* Si(100)-(2×1):H with one H bonded to each Si of every dimer, band of the Si-N stretch of N bonded to two C and Si (mixed with the motion of the slab's own bonds; one mode per cell) at the reacting site after the step Si-H* + Hf(NEtMe)4 → Si-NEtMe* + HfH(NEtMe)3, in-plane cell area of 1.2 nm²: DFT (PBEsol) (remark: not checked against measurements; the product may have lower forms) infrared intensity (per cell, field normal to the surface) 8.0 km/mol
* (101)-oriented alpha-cristobalite SiO2 with 4.9 surface NH2 sites per nm², band of the C-H stretch of CH3 bonded to N (the lower in wavenumber of 2 such; one mode per cell) at the reacting site after the step N-H* + Hf(NEtMe)4 → N-Hf(NEtMe)3* + HNEtMe, in-plane cell area of 1.6 nm²: r2SCAN+rVV10 (remark: not checked against measurements; one of several forms of this termination; the product may have lower forms) infrared intensity (per cell, field normal to the surface) 46 km/mol